1. Hf4Ti4C5 (hafnium titanium carbide) (R3m), P substitutional on C (site 3 of 3), 1 in every 10 substituted: DFT-HSE06 electronic density of states near the Fermi level (within about 0.4 eV) 0.310 states/eV per atom
2. SrMgLaIn (F-43m): DFT-r2SCAN electronic density of states near the Fermi level (within about 0.4 eV) 0.635 states/eV per atom